Simulation summary

r²SCAN gives monoclinic La2ZnSn [P2_1/m] a principal EFG component Vzz at the Zn site of 3.00 ×10²¹ V/m², a quadrupole asymmetry parameter for zinc of 0.75, a size of the Zn NMR quadrupolar coupling CQ of 8.86 MHz, a highest ν_NQR(Zn) of 2.44 MHz, a principal EFG component Vzz at the Sn site of 5.34 ×10²¹ V/m² and a quadrupole asymmetry parameter for tin of 0.75.

r²SCAN predicts that rhombohedral Sr3PdPt6B2 [R-3m] has a principal EFG component Vzz at the B site of -0.22 ×10²¹ V/m², a size of the B NMR quadrupolar coupling CQ of 0.218 MHz and a highest ν_NQR(B) of 0.109 MHz.

r²SCAN gives trigonal Sr3MgIr2O9 [P-3m1] a principal EFG component Vzz at the Ir site of -1.95 ×10²¹ V/m², a quadrupole asymmetry parameter for iridium of 0.00, a size of the Ir NMR quadrupolar coupling CQ of 38.5 MHz and a highest ν_NQR(Ir) of 19.2 MHz.

r²SCAN gives trigonal CaLaAu2Zn2 [P-3m1] a principal EFG component Vzz at the Au site of 33.4 ×10²¹ V/m², a quadrupole asymmetry parameter for gold of 0.00, a size of the Au NMR quadrupolar coupling CQ of 442 MHz and a highest ν_NQR(Au) of 221 MHz.

r²SCAN predicts that tetragonal Ca5Ga2As [I4/mcm] has a principal EFG component Vzz at the Ga site of -4.71 ×10²¹ V/m², a quadrupole asymmetry parameter for gallium of 0.43, a size of the Ga NMR quadrupolar coupling CQ of 19.5 MHz, a highest ν_NQR(Ga) of 10.0 MHz, a principal EFG component Vzz at the As site of 0.85 ×10²¹ V/m² and a quadrupole asymmetry parameter for arsenic of 0.92.

r²SCAN gives tetragonal La2Pt4AuSn3 [P-4m2] a principal EFG component Vzz at the Au site of 12.0 ×10²¹ V/m² and a quadrupole asymmetry parameter for gold of 0.00.

r²SCAN gives orthorhombic TaFeCoPt [Pmmm] a principal EFG component Vzz at the Ta site of 3.59 ×10²¹ V/m² and a quadrupole asymmetry parameter for tantalum of 0.94.

r²SCAN gives monoclinic AuRu2O3F6 [Cm] a principal EFG component Vzz at the Au site of -6.55 ×10²¹ V/m², a quadrupole asymmetry parameter for gold of 0.31, a size of the Au NMR quadrupolar coupling CQ of 86.7 MHz and a highest ν_NQR(Au) of 44.0 MHz.

r2SCAN+rVV10 predicts that triclinic Cs2HgZn2Cl6 [P-1] has a principal EFG component Vzz at the Hg site of -5.26 ×10²¹ V/m² and a quadrupole asymmetry parameter for mercury of 0.07.

r²SCAN predicts that tetragonal Y2Pt3AuGe4 [P-4m2] has a principal EFG component Vzz at the Au site of -5.43 ×10²¹ V/m², a quadrupole asymmetry parameter for gold of 0.00, a size of the Au NMR quadrupolar coupling CQ of 71.8 MHz and a highest ν_NQR(Au) of 35.9 MHz.

r2SCAN+rVV10 predicts that rhombohedral Cs2Rb2HgSb2 [R-3m] has a principal EFG component Vzz at the Hg site of -64.7 ×10²¹ V/m², a quadrupole asymmetry parameter for mercury of 0.00, a size of the Hg NMR quadrupolar coupling CQ of 605 MHz and a highest ν_NQR(Hg) of 303 MHz.

r2SCAN+rVV10 predicts that Ta2PtTe6 [C2/m] has a principal EFG component Vzz at the Pt site of -3.89 ×10²¹ V/m² and a quadrupole asymmetry parameter for platinum of 0.68.

r²SCAN gives BaMgPt2Ga2 [P-3m1] a principal EFG component Vzz at the Pt site of 15.2 ×10²¹ V/m² and a quadrupole asymmetry parameter for platinum of 0.00.

r²SCAN gives orthorhombic Ba6AgAu2 [Pnnm] a principal EFG component Vzz at the Au site of -2.10 ×10²¹ V/m², a quadrupole asymmetry parameter for gold of 0.56, a size of the Au NMR quadrupolar coupling CQ of 27.8 MHz and a highest ν_NQR(Au) of 14.6 MHz.

r2SCAN+rVV10 predicts that orthorhombic PtBi2Te [Pnma] has a principal EFG component Vzz at the Pt site of -8.90 ×10²¹ V/m² and a quadrupole asymmetry parameter for platinum of 0.58.

r²SCAN gives orthorhombic Ca3Ir2Zn3 [Cmcm] a principal EFG component Vzz at the Ir site of -10.1 ×10²¹ V/m², a quadrupole asymmetry parameter for iridium of 0.83, a size of the Ir NMR quadrupolar coupling CQ of 200 MHz and a highest ν_NQR(Ir) of 111 MHz.

r²SCAN gives tetragonal YPt2ZnAl [I-4m2] a principal EFG component Vzz at the Pt site of -23.9 ×10²¹ V/m² and a quadrupole asymmetry parameter for platinum of 0.07.

r²SCAN gives tetragonal TaNb5Pt2 [P-4m2] a principal EFG component Vzz at the Pt site of -1.97 ×10²¹ V/m² and a quadrupole asymmetry parameter for platinum of 0.19.

r²SCAN predicts that orthorhombic LaPtCu2Ga2 [Cmmm] has a principal EFG component Vzz at the La site of 2.83 ×10²¹ V/m², a principal EFG component Vzz at the Pt site of 4.59 ×10²¹ V/m² and a quadrupole asymmetry parameter for platinum of 0.80.

r²SCAN gives monoclinic Nb2IrSi2 [C2/m] a principal EFG component Vzz at the Ir site of 11.5 ×10²¹ V/m², a quadrupole asymmetry parameter for iridium of 0.71, a size of the Ir NMR quadrupolar coupling CQ of 227 MHz and a highest ν_NQR(Ir) of 122 MHz.

r2SCAN+rVV10 gives Cs2HgNbBr6 [R-3m] a principal EFG component Vzz at the Hg site of -4.70 ×10²¹ V/m², a quadrupole asymmetry parameter for mercury of 0.14, a size of the Hg NMR quadrupolar coupling CQ of 44.0 MHz and a highest ν_NQR(Hg) of 22.1 MHz.

r²SCAN predicts that monoclinic Pd2Ag2AuIn2 [C2/m] has a principal EFG component Vzz at the Au site of -16.3 ×10²¹ V/m², a quadrupole asymmetry parameter for gold of 0.19, a size of the Au NMR quadrupolar coupling CQ of 215 MHz and a highest ν_NQR(Au) of 108 MHz.

r²SCAN gives tetragonal Rh2AuGa2 [P4/mbm] a principal EFG component Vzz at the Au site of 0.61 ×10²¹ V/m², a quadrupole asymmetry parameter for gold of 0.00, a size of the Au NMR quadrupolar coupling CQ of 8.00 MHz and a highest ν_NQR(Au) of 4.00 MHz.

r²SCAN gives tetragonal CuAu2Zn [P4/mmm] a principal EFG component Vzz at the Au site of -3.03 ×10²¹ V/m² and a quadrupole asymmetry parameter for gold of 0.00.

r²SCAN predicts that hexagonal Ni2Pt3Ga3 [P6_3/mcm] has a principal EFG component Vzz at the Pt site of 2.76 ×10²¹ V/m² and a quadrupole asymmetry parameter for platinum of 0.26.

r²SCAN predicts that orthorhombic BaAuPuS3 [Cmcm] has a principal EFG component Vzz at the Au site of -15.6 ×10²¹ V/m² and a quadrupole asymmetry parameter for gold of 0.68.

r²SCAN gives rhombohedral KSr3IrO6 [R-3c] a principal EFG component Vzz at the Ir site of -37.0 ×10²¹ V/m², a quadrupole asymmetry parameter for iridium of 0.00, a size of the Ir NMR quadrupolar coupling CQ of 731 MHz and a highest ν_NQR(Ir) of 365 MHz.

r2SCAN+rVV10 predicts that TlAg2InSe4 [I-4] has a principal EFG component Vzz at the In site of 0.25 ×10²¹ V/m², a size of the In NMR quadrupolar coupling CQ of 4.74 MHz and a highest ν_NQR(In) of 0.791 MHz.

r²SCAN gives Ca8Cu2Au [Cm] a principal EFG component Vzz at the Au site of -9.52 ×10²¹ V/m² and a quadrupole asymmetry parameter for gold of 0.20.

r²SCAN gives tetragonal CaPt4Ge2 [P4_2/mnm] a principal EFG component Vzz at the Pt site of -8.42 ×10²¹ V/m² and a quadrupole asymmetry parameter for platinum of 0.61.

r²SCAN gives SrIrAs2 [R-3m] a principal EFG component Vzz at the Ir site of 9.71 ×10²¹ V/m² and a quadrupole asymmetry parameter for iridium of 0.00.

r2SCAN+rVV10 predicts that HgH2SCl2 [Cmc21] has a principal EFG component Vzz at the Hg site of -23.4 ×10²¹ V/m², a quadrupole asymmetry parameter for mercury of 0.90, a size of the Hg NMR quadrupolar coupling CQ of 219 MHz and a highest ν_NQR(Hg) of 123 MHz.